formula, case, method, remark, result
"Mo(110), with half a layer of O in threefold hollows (2×1)", "Cl atom (bonded to 3 Mo of the surface) of reacted TaCl5 (split into Cl4Ta (on Mo and O) and Cl (on Mo)), coverage 0.89 per nm²", RPBE ΔSCF on r2SCAN+rVV10 geometries, not checked against measurements; other products may be lower, "Cl 2p3/2 BE shift (adsorbate-free surface's work function added, ref. average of the inequivalent Ta-bonded Cl atoms in TaCl₅ gas) -2.01 eV"
"Al₂O₃(0001) (α phase, clean surface)", "Cl atom (in Cl3Hf; bonded to Hf, and to Al of the surface; Cl-Hf 2.67 Å, Cl-surface Al 2.30 Å) of the adsorbed product of the step HfCl4 → HfCl3* + Cl*, coverage 0.73 × 10¹⁴ cm⁻²", PBEsol ΔSCF on r2SCAN+rVV10 geometries, not checked against measurements; the product may have lower forms, Cl 2p3/2 core-level shift (CLS) from the line of Cl bound to Hf in gas-phase HfCl₄ -1.91 eV
bare (10-10) face of AlN, "Cl atom (bonded to Si, and to Al of the surface) of intact adsorbed SiMe3Cl, coverage 1.08 × 10¹⁴ cm⁻²", PBEsol ΔSCF on r2SCAN+rVV10 geometries, "not checked against measurements; at best metastable, as a reacted form is lower", Cl 2p3/2 BE shift (ref. Si-bonded Cl in TMCS gas) 0.30 eV
amorphous InGaZnO4 with 6.9 OH per nm², "Cl atom (in Cl3Hf; bonded to Hf, and to Ga of the surface) of the adsorbed product of the step O-H* + HfCl4 → O-HfCl3* + HCl, coverage 0.86 per nm²", HSE06 ΔSCF on r2SCAN+rVV10 geometries, "not checked against measurements; one small patch, and a learned potential made the glass; the surface is metastable, as it has a lower form; the product may have lower forms", Cl 2p3/2 core-level shift (CLS) from the line of Cl bound to Hf in gas-phase HfCl₄ -2.11 eV
clean Cu(111) surface, "Cl atom (bonded to 3 Cu of the surface) of reacted SiCl4 (split into Cl3Si (on Cu) and Cl (on Cu)), coverage 1.14 × 10¹⁴ cm⁻²", r2SCAN ΔSCF on r2SCAN+rVV10 geometries, not checked against measurements; other products may be lower, "Cl 2p3/2 binding energy plus the adsorbate-free surface's work function minus the 2p3/2 binding energy of Cl bonded to Si in gaseous SiCl₄ -3.55 eV; initial-state contribution to the Cl 2p3/2 core-level shift relative to Cl bonded to Si in gas-phase SiCl₄, with the work function of the adsorbate-free surface added -0.25 eV; final-state effect on the Cl 2p3/2 core-electron binding energy shift from Cl bonded to Si in gaseous SiCl₄, with energy scales aligned by adding the adsorbate-free surface's work function -3.30 eV"
Ru(0001)-(2×2) with 0.25 ML of O in hcp sites, "Cl atom (in a molecule with no bond to the surface; bonded to 2 F) of intact adsorbed ClF3, coverage 0.99 × 10¹⁴ cm⁻²", PBEsol ΔSCF on r2SCAN+rVV10 geometries, "not checked against measurements; partly dissociated, with a bond stretched by over 18%; at best metastable, as a reacted form is lower; a charge-transfer final state, so the main line may lie higher", XPS chemical shift of Cl 2p3/2 vs. Cl bonded to 3 F in ClF₃(g) (adsorbate-free surface work function added) -6.39 eV
bare (110) face of NiAl, "Cl atom (bonded to Al and 2 Ni of the surface) of reacted SnCl4 (split into Cl3Sn (on Al and Ni) and Cl (on Al and Ni)), coverage 1.08 × 10¹⁴ cm⁻²", PBEsol ΔSCF on r2SCAN+rVV10 geometries, not checked against measurements; other products may be lower, Cl 2p3/2 binding energy plus the adsorbate-free surface's work function minus the 2p3/2 binding energy of Cl bonded to Sn in gaseous SnCl₄ -2.49 eV
"Ir(111), with a quarter layer of O in fcc hollows (2×2)", "Cl atom (in AlCl2; bonded to Al) of reacted AlMeCl2 (split into AlCl2 (on Ir and O) and CH3 (on O)), coverage 0.98 per nm²", PBEsol ΔSCF on r2SCAN+rVV10 geometries, not checked against measurements; other products may be lower, "core-level Cl 2p3/2 binding-energy shift (relative to Cl bonded to Al in gaseous AlMeCl2, after adding the adsorbate-free surface's work function) -1.88 eV"
hydroxylated monoclinic ZrO₂ (-111) facet with 4.5 μ-OH groups per nm², "Cl atom (bonded to O and Zr of the surface; accepting an H bond from O) of reacted Cl2 (split into Cl (on Zr) and ClHO (with OH from the slab, on Zr)), coverage 0.75 × 10¹⁴ cm⁻²", r2SCAN ΔSCF on r2SCAN+rVV10 geometries, "not checked against measurements; other products may be lower; less sure, as electrons probably drifted into a level that the hole pulls down", Cl 2p3/2 binding energy minus that of Cl bonded to Cl in gaseous Cl₂ -2.32 eV; final-state contribution ΔE_final to the Cl 2p3/2 BE shift from Cl bonded to a neighboring Cl in gaseous Cl₂ -2.16 eV
bare (001) surface of C54-TiSi₂, "Cl atom (in Cl3Ti; bonded to Ti, and to Ti of the surface; one of 3 alike) of reacted TiCl4 (split into Cl3Ti (on Si and Ti) and Cl (on Ti)), coverage 0.64 × 10¹⁴ cm⁻²", PBEsol ΔSCF on r2SCAN+rVV10 geometries, "not checked against measurements; the thin slab distorts; the surface is metastable, as it has a lower form; other products may be lower", Cl 2p3/2 binding energy plus the adsorbate-free surface's work function minus the 2p3/2 binding energy of Cl bonded to Ti in gaseous TiCl₄ -2.89 eV
H-terminated Si(100)-(2×1) (one H per dimer atom), "Cl atom (in Cl3Zr; bonded to Zr; one of 3 alike) of the adsorbed product of the step Si-H* + ZrCl4 → Si-ZrCl3* + HCl, coverage 0.85 × 10¹⁴ cm⁻²", PBEsol ΔSCF on r2SCAN+rVV10 geometries, not checked against measurements; the product may have lower forms, Cl 2p3/2 core-level shift (CLS) from the line of Cl bound to Zr in gas-phase ZrCl₄ -1.86 eV
clean W(110) surface, "Cl atom (bonded to 3 W of the surface; one of 2 alike) of reacted TiCl4 (split into Cl2Ti (on W) and 2 × Cl (on W)), coverage 0.88 × 10¹⁴ cm⁻²", PBEsol ΔSCF on r2SCAN+rVV10 geometries, not checked against measurements; other products may be lower, Cl 2p3/2 binding energy plus the adsorbate-free surface's work function minus the 2p3/2 binding energy of Cl bonded to Ti in gaseous TiCl₄ -1.45 eV
hydroxylated m-HfO₂(-111) slab with 2.3 singly coordinated and 2.3 bridge-bonded OH groups per nm² of surface, "Cl atom (in Cl3Zr; bonded to Zr) of the adsorbed product of the step O-H* + ZrCl4 → O-ZrCl3* + HCl, coverage 0.76 × 10¹⁴ cm⁻²", r2SCAN ΔSCF on r2SCAN+rVV10 geometries, not checked against measurements; the product may have lower forms, Cl 2p3/2 core-level shift (CLS) from the line of Cl bound to Zr in gas-phase ZrCl₄ -2.26 eV; initial-state component of the Cl 2p3/2 binding energy shift with respect to Cl bound to Zr in gaseous ZrCl₄ -1.29 eV; final-state contribution to the Cl 2p3/2 core-level shift relative to Cl bonded to Zr in gas-phase ZrCl₄ -0.97 eV
α-cristobalite SiO₂(101) with 4.9 Q³ silanols/nm², "Cl atom (in Cl2H2HfN; bonded to Hf; one of 2 alike) of the adsorbed product of the step O-HfCl3* + NH3 → O-HfCl2(NH2)* + HCl (earlier: HfCl4 binds at O-H and loses Cl as HCl), coverage 0.61 × 10¹⁴ cm⁻²", PBEsol ΔSCF on r2SCAN+rVV10 geometries, not checked against measurements; the product may have lower forms, Cl 2p3/2 core-level shift (CLS) from the line of Cl bound to Hf in gas-phase HfCl₄ -1.33 eV
NH₂/NH-terminated β-Si₃N₄(0001) with 6.0 NH₂ nm⁻² and 6.0 NH nm⁻², "Cl atom (in Cl3Zr; bonded to Zr) of the adsorbed product of the step N-H* + ZrCl4 → N-ZrCl3* + HCl, coverage 0.67 × 10¹⁴ cm⁻²", r2SCAN ΔSCF on r2SCAN+rVV10 geometries, not checked against measurements; the product may have lower forms, Cl 2p3/2 core-level shift (CLS) from the line of Cl bound to Zr in gas-phase ZrCl₄ -3.95 eV; initial-state component of the Cl 2p3/2 binding energy shift with respect to Cl bound to Zr in gaseous ZrCl₄ -2.86 eV; final-state contribution to the Cl 2p3/2 core-level shift relative to Cl bonded to Zr in gas-phase ZrCl₄ -1.09 eV
bare RuAl(110), "Cl atom (bonded to Si) of intact adsorbed SiMeCl3, coverage 1.00 per nm²", r2SCAN ΔSCF on r2SCAN+rVV10 geometries, "not checked against measurements; at best metastable, as a reacted form is lower; the hole is probably overscreened in this small cell; a charge-transfer final state, so the main line may lie higher", "core-level Cl 2p3/2 binding-energy shift (relative to Cl bonded to Si in gaseous SiMeCl3, after adding the adsorbate-free surface's work function) -0.73 eV; final-state (screening) part of the Cl 2p3/2 shift (relative to Cl bonded to Si in gaseous SiMeCl3, after adding the adsorbate-free surface's work function) -1.70 eV"
"bare (010) surface of NiSi (space group Pnma, b < a and b < c)", "Cl atom (bonded to Al) of intact adsorbed AlCl3, coverage 0.89 × 10¹⁴ cm⁻²", r2SCAN ΔSCF on r2SCAN+rVV10 geometries, "not checked against measurements; the thin slab distorts; the surface is metastable, as it has a lower form; a charge-transfer final state, so the main line may lie higher", "Cl 2p3/2 binding energy plus the adsorbate-free surface's work function minus the 2p3/2 binding energy of Cl bonded to Al in gaseous AlCl₃ -2.79 eV; final-state effect on the Cl 2p3/2 core-electron binding energy shift from Cl bonded to Al in gaseous AlCl₃, with energy scales aligned by adding the adsorbate-free surface's work function -1.81 eV"
bare (100) face of TiN, "Cl atom (bonded to Al, and to Ti of the surface) of intact adsorbed AlMe2Cl, coverage 0.86 × 10¹⁴ cm⁻²", PBEsol ΔSCF on r2SCAN+rVV10 geometries, not checked against measurements; the hole is probably overscreened in this small cell, "core-level Cl 2p3/2 binding-energy shift (relative to Cl bonded to Al in gaseous AlMe2Cl, after adding the adsorbate-free surface's work function) -2.59 eV"